DFT results

compound  space group  case  functional  remark  Ru–P distance to the 4 nearest P neighbors [Å]  force constant k of the Ru–P stretch (4 nearest P atoms) [eV/Å²]
zinc-blende InP  F4̄3m  Ru_In, q = +1  DFT-PBEsol  from a small supercell, whose images affect the defect strongly  2.27  9.1